DFT results

Compound & Space group & Theory & Remark & Energy of mixing from Nb2CSe2 and Ta2CSe2 in the R-3m structure [meV/atom] \\
\hline
monoclinic C1 Nb1 Se2 Ta1 & C2/m & LDA & doubtful: it includes the strain energy of another functional's geometry & -2.169 \\